At the rev-vdW-DF2 level, neutral Sr on the Ca site (Sr_Ca) in Cu₂CaSr₂ (P4/mbm) (30-atom supercell, referenced to the pure elements) (remark: doubtful: it includes the strain energy of another functional's geometry) shows a defect formation enthalpy ΔH_f of 0.1 eV.
According to r2SCAN+SOC, neutral La on the Ag site (La_Ag) in ZnAg₂La₅ (I4/mcm) (32-atom supercell, referenced to the pure elements) has a defect formation enthalpy ΔH_f of 0.7 eV.
At the HSE06 level, a neutral O interstitial in InGaNAs (Cm) (32-atom cell, from the pure elements) (remark: doubtful: it includes the strain energy of another functional's geometry) shows a defect formation enthalpy ΔH_f of -1.4 eV.
At the PBEsol level, a neutral missing Zr atom (v_Zr) (next to 2 Ni and 10 Si) in NiZr₂Si₃ (Fmmm) (24-atom supercell, referenced to the pure elements) shows a defect formation enthalpy ΔH_f of 4.1 eV.
According to HSE06, a neutral Ag-on-Sr antisite (next to 3 Ag) in Sr7Pd2Ag2 (Imm2) (33-atom cell, from the pure elements) (remark: doubtful: it includes the strain energy of another functional's geometry) has a defect formation enthalpy ΔH_f of 0.5 eV.
According to WC, neutral S on the Se site (S_Se) in a sheet of ordered PtS₁.₅Se₀.₅ (36-atom supercell, referenced to the pure elements) (remark: doubtful: it includes the strain energy of another functional's geometry) has a defect formation enthalpy ΔH_f of -0.2 eV.
According to r2SCAN, a neutral Li interstitial in MgCu2O4 (Imma) (28-atom cell, from the pure elements) has a defect formation enthalpy ΔH_f of -4.0 eV.
According to HSE06, neutral In on the Ni site (In_Ni) (site 1 of 2) in InNi₆Sb (P6̄m2) (24-atom supercell, referenced to the pure elements) (remark: doubtful: it includes the strain energy of another functional's geometry) has a defect formation enthalpy ΔH_f of 0.7 eV.
According to PET-OMat-S (machine-learned potential), a neutral missing Ti atom (v_Ti) (11-fold site) in Ti₂Si (P31m) (Si-rich limit, 27-atom supercell) has a defect formation enthalpy ΔH_f of 2.5 eV.
According to PBEsol, a neutral missing Ti atom (v_Ti) in In₂AuTi (P4/mmm) (32-atom supercell, referenced to the pure elements) has a defect formation enthalpy ΔH_f of 0.9 eV.
According to SevenNet-0 (machine-learned potential), a neutral Pt-on-Te antisite (site 1 of 2) in Pt5Se6Te4 (P-1) (30-atom cell, from the pure elements) (remark: doubtful: it includes the strain energy of another functional's geometry) has a defect formation enthalpy ΔH_f of 1.6 eV.
At the r2SCAN+D3(BJ)-ATM level, neutral interstitial P (Pᵢ) in In₆PAs₃Sb₂ (P4̄m2) (24-atom supercell, referenced to the pure elements) shows a defect formation enthalpy ΔH_f of 2.3 eV.
At the r2SCAN level, a neutral missing Al atom (v_Al) in Al₄CoRh₂ (P4/mmm) (28-atom supercell, referenced to the pure elements) shows a defect formation enthalpy ΔH_f of 2.5 eV.
According to N12, a neutral missing Ge atom (v_Ge) (site 9 of 11) in ordered Sn₀.₀₆₂₅Ge₀.₉₃₇₅ (Amm2) (Sn-rich limit, 32-atom supercell) (remark: doubtful: it includes the strain energy of another functional's geometry) has a defect formation enthalpy ΔH_f of 2.4 eV.
According to HSE06, a neutral La vacancy (next to 3 Pd) in La8PtPd5 (I-4) (28-atom cell, from the pure elements) (remark: doubtful: it includes the strain energy of another functional's geometry) has a defect formation enthalpy ΔH_f of 1.7 eV.
According to optPBE-vdW, a neutral missing Sb atom (v_Sb) (site 1 of 3) in ordered GaP₀.₅Sb₀.₅ (P1) (24-atom supercell, referenced to the pure elements) (remark: doubtful: it includes the strain energy of another functional's geometry) has a defect formation enthalpy ΔH_f of 1.7 eV.
At the PET-OMAD-S (machine-learned potential) level, a neutral Sb vacancy (site 4 of 4) in In5AlAs2Sb4 (P1) (36-atom cell, from the pure elements) shows a defect formation enthalpy ΔH_f of 2.6 eV.
According to PBEsol, neutral interstitial In (Inᵢ) in In₃PAsSb (P4̄m2) (24-atom supercell, referenced to the pure elements) (remark: doubtful) has a defect formation enthalpy ΔH_f of 1.5 eV.
At the HSE06 level, a neutral interstitial O atom (Oᵢ) in Pt₃Cs₂Te₄ (Fmmm) (36-atom supercell, referenced to the pure elements) (remark: doubtful: it includes the strain energy of another functional's geometry) shows a defect formation enthalpy ΔH_f of 0.0 eV.
At the HSE06 level, a neutral missing Bi atom (v_Bi) (5-fold site) in a sheet of Bi₂Te₃ (Bi-rich limit, 30-atom supercell) (remark: doubtful: it includes the strain energy of another functional's geometry) shows a defect formation enthalpy ΔH_f of 2.0 eV.
At the r2SCAN+D4 level, a neutral missing Ag atom (v_Ag) (6-fold site) in Ag₁₆Ca₆N (Im3̄m) (46-atom supercell, referenced to the pure elements) shows a defect formation enthalpy ΔH_f of 0.8 eV.
According to PBEsol, neutral Sb on the Ga site (Sb_Ga) (site 4 of 7) in Ga₇P₆Sb (R3m) (42-atom supercell, referenced to the pure elements) has a defect formation enthalpy ΔH_f of 2.8 eV.
According to r2SCAN, a neutral missing Pt atom (v_Pt) in In₂PtRhBa (P4/nmm) (30-atom supercell, referenced to the pure elements) has a defect formation enthalpy ΔH_f of 1.9 eV.
According to r2SCAN, a neutral Hf-on-Rh antisite in Hf2RhNiCu2Al2 (P-4m2) (32-atom cell, from the pure elements) has a defect formation enthalpy ΔH_f of 4.0 eV.